First-principles data

TaAuZn2 [Cmmm] was studied in DFT-HSE06, where its computed band gap equals 0.00 eV.
Within r²SCAN+rVV10, a (0001)-oriented surface of ZnIr2Sn2 [P-3m1] (11.0 Å film) is found to have a work function Φ of 4.43 eV.
Within OFR2, BaPdSnSi2 [I4mm] is found to have a density of states within about 0.4 eV of the Fermi energy of 0.351 states/eV per atom.
Within SCAN+rVV10, a (010)-oriented surface of RbTlAu2I4 [I222] (12.8 Å film) is found to have an IP of 6.04 eV.
MnPtCu2 [I4/mmm] was studied in r²SCAN+rVV10, where its magnetic moment equals 1.09 Bohr magnetons per atom.
Within DFT (LDA), In on the Sn site (InSn) in NiSnSb [R-3m] (12.5% In) is found to have a density of states within about 0.4 eV of the Fermi energy of 0.509 states/eV per atom.
Within DFT-PBEsol, a neutral copper-on-cerium antisite defect in L21 CeCu2In (32-atom supercell, elemental reference states) is found to have a formation energy E_f of 1.88 eV.
Within DFT-r2SCAN, neutral Pt on the Sn site (PtSn) in La2Pt3Sn [P63/mmc] (36-atom cell) is found to have an average outward displacement of the defect's nearest neighbors of -0.018 angstrom and a greatest distance moved by any host atom of 0.144 angstrom.
Sb on the Se site (Sb_Se) in H2VSeO5 [P-1] (1 in 4) was studied in DD-PBE0 (remark: doubtful), where its computed largest gap near EF equals 1.843 eV.
The (10-10) surface of Al3As2Sb [P63mc] (3.6 Å film) was studied in WC (remark: doubtful: it includes the strain energy of another functional's geometry), where its γ_surf equals 0.55 J m-2.
The (010) surface of Mn [Cmcm] (13.7 Å film) was studied in optB88-vdW, where its density of states within about 0.2 eV of the Fermi energy equals 1.393 states/eV per atom.
La5TlSe2S2 [Cm] was studied in BLYP, where its density of states within about 0.4 eV of the Fermi energy equals 0.550 states/eV per atom.
A (100) thin film of LaPdAuGe2 (about 9 Å thick (on the ordered crystal's own axes)) was studied in DFT-PBEsol, where its computed band gap equals 0.00 eV.
A (11-20)-oriented surface of TlCdSbBr6 [P312] (7.1 Å film) was studied in HISS, where its electron affinity χ equals 3.34 eV.
Within rev-vdW-DF2, the (001) surface of Ta2Al [I41/amd] (6.5 Å film) is found to have a density of states within about 0.2 eV of the Fermi energy of 0.780 states/eV per atom.
Within DFT-PBEsol, V4Co5RhPt2 [Cm] (remark: doubtful: it relaxed to a cell whose proportions differ from the given one's by over 8%) is found to have a density of states within about 0.4 eV of the Fermi energy of 1.070 states/eV per atom and an energy relative to the composition-weighted average of V2Rh3Pt and V2Co3Pt in their Cmmm forms of 7.299 meV/atom.
The (100) surface of TaCo4Ga3 [I4/mmm] (4.1 Å film) was studied in DFT-r2SCAN, where its γ_surf equals 1.91 J m-2.
Within DFT-HSE06, a neutral Ga-on-Y antisite (next to 3 Ga and 4 Pt) in Y4PtGa3 [P1] (32-atom cell, from the pure elements) (remark: doubtful: it includes the strain energy of another functional's geometry) is found to have a formation energy E_f of 1.77 eV.
Na2Ge2BiSbTe6 [Cm] was studied in TASK, where its computed band gap equals 1.31 eV.
TaCo2In [Fm-3m] was studied in DFT-PBEsol, where its K0 equals 204 GPa.
Within vdW-DF3-opt1, Sr6NiPt [P312] is found to have a volume per atom of 39.3 Å3/atom.
Within HSE12, a (100)-oriented surface of BaGaAlTe4 [P4/nbm] (4.2 Å film) is found to have a computed direct band gap of 2.925 eV.
Within rev-vdW-DF2, Co on the Se site (CoSe) in β-indium(II) selenide (6.25% Co) (remark: doubtful) is found to have a cell spin magnetic moment of 1.002 μ_B and a maximum local spin moment of 1.261 μ_B.
Within DFT (LDA), a neutral missing Al atom (VAl) (next to 2 As and 2 Sb) in In4Al4As3Sb5 [Cm] (32-atom cell, from the pure elements) is found to have a formation energy E_f of 2.76 eV.
Within DFT-HSE06, Mg substituting for Hf in tetragonal SrHfO3 [I4/mcm] (1 in 8) is found to have a computed largest gap near EF of 5.175 eV, a computed ε(lowest unoccupied) − ε(highest occupied) of 0.000 eV, a cell spin magnetic moment of 2 μ_B and a maximum local spin moment of 0.326 μ_B. When undoped SrHfO3 (cubic perovskite, Pm-3m) is measured, the band gap is 6.1 eV.
The (100) surface of NbAu4 [I4/m] (9.6 Å film) was studied in DFT-r2SCAN, where its work function Φ equals 5.00 eV.
A (100)-oriented surface of HfCoSi [P4/nmm] (11.1 Å film) was studied in DFT (LDA), where its work function Φ equals 4.30 eV.
Sr2PdGa3 [P-6m2] was studied in DFT-PBEsol (remark: without LO-TO splitting), where its ω_max(Γ) equals 219 1/cm.
MoSn2O6 [P42/mnm] was studied in DFT-HSE06 (remark: doubtful: it includes the strain energy of another functional's geometry), where its formation energy equals -1.72 eV atom⁻¹.
Sc2In3AlN6 [P31m] was studied in DFT-PBEsol, where its static k value equals 12.3.
Within DFT-r2SCAN, neutral interstitial Nb (Nb_i) in InNbO4 (indium orthoniobate) [Pnc2] (24-atom cell, from the pure elements) is found to have a formation energy E_f of 2.68 eV.
Within DFT-HSE06, a neutral missing S atom (VS) (site 2 of 2) in Zn4S3Te [P-4m2] (32-atom cell) is found to have a computed largest gap near EF of 2.223 eV and a computed ε(lowest unoccupied) − ε(highest occupied) of 2.223 eV.